Task: estimate the VASP (PBEsol with hybrid band edges) result for SnSe (K doping 10^18.5/cm³, Pb doping 10^19.4/cm³, growth temp. 300°C, anion share 1) (remark: an upper limit).
Answer: log10 of the compensating charge density in cm⁻³ 12

Q: What does HSE06 give for Rb$_2$NaVO$_4$ in P2$_1$/m, no. 11?
A: The calculated smallest direct gap is 5.75 eV.

Task: estimate the r2SCAN+rVV10 result for the (100) face of LaIrGe$_3$ in I4mm, no. 107.
Answer: E$_{surf}$ 1.27 J/m2

Task: estimate the PBE result for Ir$_2$BeSi in Fm$\bar{3}$m, no. 225.
Answer: net magnetic moment μ 0.00 Bohr magnetons per atom

Task: estimate the r2SCAN result for Ru$_2$VGe in Fm$\bar{3}$m, no. 225.
Answer: volume per atom 13.4 Å³ per atom

Task: estimate the PBE result for the (100) face of ReOs in Pmma, no. 51.
Answer: WF 4.96 eV

Task: estimate the DD-r2SCANH with spin-orbit coupling result for CsLi$_2$(OH)$_3$ in P2$_1$/m, no. 11.
Answer: DD-r²SCANH direct–fundamental gap difference E$_g$,dir − E$_g$ 0.00 eV

Task: estimate the the study of a defect (r2SCAN+rVV10, against HSE06's band edges, with one trapped carrier's self-interaction removed) result for the H interstitial in Ca$_3$Sb$_2$ in Pnma, no. 62.
Answer: mid-gap defect formation energy in the most favourable chemical-potential limit 0.50 eV